{"formula": "IrRh48W23", "sg": "#6", "xc": "r2SCAN", "formation enthalpy [eV per atom]": -0.26}